Simulation summary

When tetragonal InGaAs2(100) [zincblende (110)] grown on chalcopyrite CuAlTe2(110) is calculated with r2SCAN+rVV10 with dielectric-dependent hybrid r2SCAN band edges (remark: not checked against measurements), the ΔEv (film relative to the substrate) is 0.06 eV and the ΔEc (film relative to the substrate) is -1.58 eV.
We ran r2SCAN+rVV10 with HSE06 band edges on orthorhombic Ag2BaSnSe4(010) grown on cubic AlAs(111)A and found that its ΔEv (film relative to the substrate) is 1.38 eV and its ΔEc (film relative to the substrate) is 0.27 eV.
We ran r2SCAN+rVV10 with HSE06 band edges on rhombohedral BaNiF6(11-20) grown on rhombohedral MgPdF6(21-3-2) and found that its ΔEv (film relative to the substrate) is -0.76 eV and its ΔEc (film relative to the substrate) is -1.01 eV.
We ran r2SCAN+rVV10 with HSE06 band edges on α-CdP2(100) grown on cubic Ge(110) and found that its ΔEv (film relative to the substrate) is -1.17 eV and its ΔEc (film relative to the substrate) is 0.28 eV.
When Ruddlesden-Popper Ba2ZrS4(001) grown on rhombohedral MgTiO3(10-14) is calculated with r2SCAN+rVV10 with HSE06 band edges, the ΔEv (film relative to the substrate) is 2.53 eV and the ΔEc (film relative to the substrate) is -1.38 eV.
We ran r2SCAN+rVV10 with HSE06 band edges on cubic BeS(100) grown on cubic PbSe(100) and found that its ΔEv (film relative to the substrate) is -0.99 eV.
We ran r2SCAN+rVV10 with HSE06 band edges on monoclinic HfS3(001) grown on orthorhombic GeF2(101) and found that its ΔEv (film relative to the substrate) is 0.43 eV and its ΔEc (film relative to the substrate) is -2.77 eV.
When orthorhombic Rb2S3(100) grown on TiO2(101) (I4_1/amd) is calculated with r2SCAN+rVV10 with HSE06 band edges, the ΔEv (film relative to the substrate) is 2.99 eV and the ΔEc (film relative to the substrate) is 1.80 eV.